Calculated properties

Formula  Space group  Case  Method  Atomic volume [Å^3/atom]
Cu2Zr8AsP  P422, tetragonal  1 + 1 superlattice  PET-OMat-S (machine-learned potential)  19.2
AlNiCoTa  R-3m, rhombohedral  2 + 2 superlattice  r2SCAN  13.1
TaSbRh6  P4/mmm  2 + 2 superlattice  HISS  14.4
Hg2CuLa  Cmcm, orthorhombic  -  HSE06  23.9
Ga2CoIr2FeMn2  P-4m2, tetragonal  -  HSE06  13.8
AgTi2Zr2  Cmmm, orthorhombic  1 + 1 superlattice  HSEsol  19.1
ordered Zr0.5Ti0.5Te  P-6m2, hexagonal  1 + 1 superlattice  PBEsol  21.9
GeSeS  Pc, monoclinic  1 + 1 superlattice  r2SCAN+D3(BJ)  26.1